Simulation summary

ωB97M-V//ωB97X-D3(BJ) run on gaseous MoCpH, name: (cyclopentadienyl)hydridomolybdenum (remark: a ground state's spin is unsure) finished: ground-state spin multiplicity (2S + 1) = 3
rev-vdW-DF2 run on HCN* dissociation to CN* + H* on the CoAl(110) surface exposing both Al and Co (remark: this method missed its lab check) finished: activation energy from the adsorbed reactant = 0.97 eV, E_TS relative to the gas-phase reactant = -1.32 eV
ωB97M-V//ωB97X-D3(BJ) run on the gas-phase dissociation CHF2Br⁻ (in loosely held pieces) → CHF2⁻ + Br (remark: not checked against measurements) finished: dissociation energy at 0 K = 2.97 eV
r2SCAN+rVV10 run on pristine TiN(100), reaction MoO2Cl2 → MoO2Cl* + Cl* at a full inhibitor layer of 3-hexyne (bound by hexyne → C6H9* + ½ H2; 2.8 per nm²), less one molecule per cell,, 1.78 nm² supercell (remark: not checked against measurements; its electronic state is in doubt) finished: apparent activation energy relative to the separated reactants = -3.58 eV, surface reaction barrier starting from the adsorbed state = 0.69 eV, shift of the transition-state energy by the inhibitor, inhibited less uninhibited surface, each at its best site = 0.37 eV, reaction energy with the products still adsorbed, referenced to the separated reactants = -3.60 eV
rev-vdW-DF2 run on (2×1)-reconstructed Ge(100) surface with each dimer capped by one OH and one H and all OH on the same side of the row, band of the bend of OH bonded to Ge (2 modes per cell) at the reacting site before the step O-H* + Hf(NMe2)4 → O-Hf(NMe2)3* + HNMe2, cell area 1.3 nm² finished: intensity-weighted band center in the harmonic approximation = 915 cm^-1
HSE06 on r2SCAN+rVV10 geometries run on ZB ZnO containing indium dopants on 4.17% of cation sites and compensating cation vacancies at a site fraction of 2.08%, fully relaxed, single Zn45In2O48 SQS (remark: this method missed its lab check) finished: calculated electronic band gap (counting any defect levels) = 2.1 eV
r2SCAN+rVV10 run on aluminum (111) surface, bare before adsorption, with 1.2 × 10¹⁴ F atoms/cm² adsorbed, 0.83 nm² surface cell (remark: from a provisional projection) finished: baseline mean ICOHP per surviving Al–Al back bond, prior to modification, surface Al that goes on to bond 1 added F = -1.97 eV, final-state average ICOHP of the unbroken back bonds to Al of surface Al atoms having 1 added F neighbors = -1.62 eV
optB88-vdW//rev-vdW-DF2 run on reaction Mo((CH3)3CN)(N(CH3)2)* → Mo(N(CH3)2)* + (CH3)3CN* on Si-terminated hexagonal MoSi2(10-11) (remark: this method puts whole depositions too far uphill) finished: reaction energy for separately adsorbed reactants and products = -0.46 eV
transition-state theory on ωB97M-V//r2SCAN+rVV10 run on NH2/NH-terminated β-Si3N4(0001) (6.0 NH2 nm⁻², 6.0 NH nm⁻²), reaction N-H* + MgCp2 → N-Mg(C5H5)* + CpH (first ligand exchange), 1.50 nm² surface cell (remark: r2SCAN+rVV10 missed its lab check on barriers; a higher saddle may lie on the way) finished: log₁₀ of the first-order rate constant for reaction from the adsorbed state, in s⁻¹, at 100 °C = -6.6, log₁₀ of the first-order rate constant for reaction from the adsorbed state, in s⁻¹, at 200 °C = -2.5, log₁₀ of the first-order rate constant for reaction from the adsorbed state, in s⁻¹, at 300 °C = 0.1, log₁₀ of the first-order rate constant for reaction from the adsorbed state, in s⁻¹, at 400 °C = 1.9
RPBE run on the Mo vacancy on Al/Mo-terminated A15 Mo3Al(211), ideal cut, lowest-energy termination (remark: not checked against measurements; this ideal face wouldn't be stable in equilibrium) finished: ΔE_f^eff vs. stoichiometric bulk at 300 °C = 0.31 eV
PBE0-D3(BJ) on r2SCAN+rVV10 geometries run on hydrogenated amorphous silicon nitride (SiN:H) with 20% H (modelled as Si44N62H26), one CH4 molecule (remark: not checked against measurements; the glass is a bond-switching model) finished: energy of solution at the energetically preferred site (w.r.t. the free gas, negative means bound, median of 5 model cells) = 0.20 eV
r2SCAN run on a-In–Ga–Zn–O with cation ratio In:Ga:Zn = 1:3:2, O atom (of a hydroxyl; neighbours Zn at 1.91 Å (which has 5 O), In at 2.10 Å (5 O); H at 0.981 Å; 0.98 Å from the defect) at interstitial H (charge -1; as a hydroxyl; nearest metals Zn at 2.4 Å, In at 2.7 Å, Ga at 2.7 Å, Zn at 2.7 Å and In at 2.8 Å) (remark: not checked against measurements; a learned potential made the glass; metals trap two of the electrons, and in HSE06 such forms are almost never as stable as charge +1; includes a lasting rearrangement of the glass; without the cell's charged background, about 0.2 eV higher per unit of positive charge; with the core hole its sign may differ) finished: O 1s binding energy shift without final-state effects, relative to the O average in the defect-free film = -0.50 eV, O 1s binding energy shift in the initial-state approximation, relative to the same atom without the defect = -0.56 eV
r2SCAN-D4//ωB97X-D3(BJ) run on the gas-phase dissociative ionization e⁻ + TaCl4(OEt) → TaCl4 + OEt⁺ (rearranged) + 2 e⁻ (remark: not checked against measurements) finished: thermochemical onset at 0 K = 10.47 eV
CCSD(T)//ωB97X-D3(BJ) run on gas-phase dissociative ionization e⁻ + SiH2(OiPr) → SiH2⁺ + OiPr + 2 e⁻ (remark: not checked against measurements) finished: thermochemical onset at 0 K = 12.91 eV
harmonic transition-state theory on optB88-vdW//rev-vdW-DF2 run on PF3_ads → PF2_ads + F_ads on silicon-terminated NiSi2(111) (remark: the same calculation in rev-vdW-DF2 missed its lab check on barriers) finished: log10 k_f(200 °C) in s⁻¹ = 4.4, log10 k_f(300 °C) in s⁻¹ = 5.8, log10 k_f(400 °C) in s⁻¹ = 6.8, log10 of the reverse rate constant in s⁻¹ at 300 °C, per site at unit coverages = -2.7, log10 of the probability of reaction per surface impingement from the gas at 300 °C = -6.9
LAK + Landauer transport run on interstitial F at the asymmetric 70° grain boundary (10 -6 -4 1)/(8 -6 -2 -9) in hcp Ru, site ranked 1 of 79 from the most stable by a learned potential, 0.99 solute atoms per nm² (remark: the same calculation in r2SCAN missed its lab check on pure metals' clean boundaries; the solute changed the boundary's structure) finished: solute-induced increase in specific grain boundary resistance = 0.006 fΩ m², area-specific resistance = 0.771 fΩ m², mean electron reflection probability for incidence from the (10 -6 -4 1) grain = 52.0 %, mean electron reflection probability for incidence from the (8 -6 -2 -9) grain = 57.8 %, G/A (Landauer) = 0.7123 ×10¹⁵ S/m²
CCSD(T)//PBE0-D3(BJ) run on gas-phase reaction TaCl5 + NH3 → TaCl4(NH2) + HCl (remark: not checked against measurements) finished: 298 K reaction enthalpy = 11.2 kJ/mol
transition-state theory on r2SCAN+rVV10 run on a-Al2O3 with a surface OH coverage of 7.2 per nm², reaction C4H12NOSi* + H* → C4H13NOSi at a full inhibitor layer of bis(dimethylamino)dimethylsilane (bound by SiMe2(NMe2)2 + H* → SiC4H12N* + C2H7N; 1.8 per nm²), 1.11 nm² supercell (remark: this method missed its lab check on layers' densities and losses; one patch of a glass that a learned potential made; the slab has a lower form) finished: Arrhenius E_a of the forward reaction at 250 °C = 0.34 eV, log10 of the forward Arrhenius prefactor in s⁻¹ at 250 °C = 12.9, log10[k₊ (s⁻¹)] for the forward reaction at 250 °C = 9.7, lg(k_rev/s⁻¹), T = 250 °C = 12.7, Arrhenius activation energy of the gaseous product's desorption step, 250 °C = 1.29 eV, log₁₀ of the Arrhenius prefactor for desorption of the gaseous reaction product, in s⁻¹, at 250 °C = 18.9
PBEsol run on H-passivated 4H-SiC(000-1) with single-bilayer steps, band of the Si-H stretch of SiH bonded to three C (one mode per cell) at the reacting site before the step SiH2(g) + H* → SiH3* (at a surface Si atom at a step's edge; with very narrow terraces), cell area 2.6 nm² finished: mean bond distance of the stretching bonds = 1.512 Å
rev-vdW-DF2 run on elementary step CH3CH2CH3* → CH3CH2CH2* + H* over the silicon-terminated (021) facet of C49-phase TiSi2 (axis convention a < c < b) (remark: not checked against measurements) finished: reaction energy for separately adsorbed reactants and products = -0.52 eV
HISS run on diamond cubic Si (space group Fd-3m), Al on Si's site next to a vacancy of Si, net spin 1 μB at charge 0 and 2 μB at charge -1 (remark: the spin is unsure; this method missed its lab check) finished: ε(0/−1) − E_v = 0.65 eV, E_c − ε(0/−1) = 0.77 eV
dielectric-dependent range-separated hybrid r2SCAN run on O2 on Se's site in free-standing monolayer 2H-WSe2 finished: most stable charge state for E_F at midgap = 0.00 e, largest stable q (signed) = 0.00 e, lower end of the range of stable charges = -1 e
r2SCAN+rVV10 run on GaMe3 adsorbed on bare β-Ga2O3(010), coverage 0.73 per nm², reacted: split into GaC2H6 (on O) and CH3 (on Ga), 1 Ga-C bond opened (remark: not checked against measurements; the surface is metastable, as it has a lower form; other products may be lower) finished: reactive adsorption energy from the gas (negative if exothermic) = -3.57 eV
scalar-relativistic ωB97M-V run on free pair of neutral chlorine and manganese atoms, lowest electronic state found, relative to the separated-atom limit (remark: not checked against measurements) finished: pair potential V(r) at r = 1.8 Å = -1.644 eV, pair potential V(r) at r = 2 Å = -2.942 eV
HSE06 on r2SCAN geometries run on a-In–Ga–Zn–O with cation ratio In:Ga:Zn = 4:2:3, Zn atom (bonded to 3 O; to 4 O without the defect; 2.14 Å from the defect) at an O vacancy (charge 0; the missing O was bonded to 2 In and 2 Zn; nearest metals In at 2.1 Å, Zn at 2.1 Å, Zn at 2.6 Å, In at 3.2 Å and In at 3.5 Å) (remark: such values missed their lab check; a learned potential made the glass; it may ionize in a larger cell; includes a lasting rearrangement of the glass) finished: ⁶⁷Zn quadrupolar coupling constant C_Q = 53.7 MHz
transition-state theory on rev-vdW-DF2//r2SCAN+rVV10 run on a-SiO2 with a surface OH coverage of 4.1 per nm², reaction O-[C3H9Si]* + Ta(NMe2)5 → O-Ta(NMe2)4* + [C3H9Si]NMe2 (Ta(NMe2)5 = pentakis(dimethylamido)tantalum) at a full inhibitor layer of (dimethylamino)trimethylsilane (bound by SiMe3(NMe2) + H* → SiC3H9* + C2H7N; 2.8 per nm²), 1.45 nm² supercell, gas pressure 10 Pa (remark: not checked against measurements; from a constrained structure, not a true saddle; one patch of a glass that a learned potential made; the final products' energy is unknown; the slab has a lower form; with estimated vibrations) finished: log10 of the site-normalised net rate (s⁻¹) at 150 °C, parallel reactions not considered = -40.4, log10 of the site-normalised net rate (s⁻¹) at 250 °C, parallel reactions not considered = -33.3, log10 of the site-normalised net rate (s⁻¹) at 350 °C, parallel reactions not considered = -28.4
B3LYP-D4/C-PCM with 12 explicit outer waters run on aqueous [Cu(SO4)(OH)(H2O)4]⁻, octahedral, doublet, ligand bound by 1 sulfuryl O; ligand, in any protonation state: sulfate finished: mean bond length from Cu to the ligand's sulfuryl O = 2.016 Å, average Cu–OH bond length = 1.936 Å, Cu–water bond distance (avg.) = 2.287 Å, number of H-bonds donated to outer-shell waters = 7, number of H-bonds accepted by the solute from the outer waters = 10
r2SCAN run on wurtzite AlN, Ag interstitial migration, path: the lowest for long-range travel within one plane, charge +1 (remark: not checked against measurements) finished: lowest principal value of the migration dipole tensor, P_saddle − ⟨P_ground⟩ with the ground state averaged over its orientations (positive when it dilates the lattice) = 1.5 eV, intermediate principal component of the activation elastic dipole, saddle point minus orientation-averaged ground state (positive if it expands the crystal) = 3.4 eV, largest eigenvalue of ΔP_ij = P_ij(saddle) − ⟨P_ij(ground state)⟩ averaged over orientations (positive for lattice expansion) = 4.9 eV
HSE06 on r2SCAN geometries run on amorphous In-Ga-Zn oxide (In:Ga:Zn = 2:1:2), O atom (bonded to 1 In, 1 Ga and 1 Zn at 1.85 to 2.19 Å), defect-free, quenched sample 3 (remark: such values missed their lab check; a learned potential made the glass) finished: ¹⁷O quadrupole coupling constant (C_Q) = 4.54 MHz
LAK on r2SCAN geometries run on InGaZnO4 (amorphous), In atom (bonded to 6 O; 2.81 Å from the defect) at an O vacancy holding two H (charge +2; as one H on metal and a hydroxyl; the missing O was bonded to 1 In, 1 Ga and 1 Zn; nearest metals Ga at 1.8 Å, In at 2.4 Å, Zn at 2.5 Å, Zn at 3.0 Å and Ga at 3.6 Å) (remark: such values missed their lab check, which had only other elements; a learned potential made the glass) finished: ¹¹⁵In C_Q = -132 MHz
r2SCAN+rVV10 run on short-circuited Pt(111)/wurtzite Al0.67Sc0.33N(0001)/Pt(111) capacitor, 8 cation planes thick, ordered alloy with zigzag chains of the rarer cation, fcc Pt strained to fit the film, abrupt single-domain model, with Si in place of all the outermost cations at its top interface, polarized toward the top interface, planes counted from the interface that the polarization points away from (remark: not checked against measurements; an electrode reconstructed) finished: mean QTAIM charge of the cations in cation plane 7 = 2.24 e, mean QTAIM charge of the cations in cation plane 8 = 2.55 e
PBE0-D3(BJ)//ωB97X-D3(BJ) run on gas-phase dissociative electron attachment e⁻ + SnMe3(OSiH3) → SnMe3⁻ + SiH3O (remark: not checked against measurements) finished: thermochemical onset at 0 K = 2.74 eV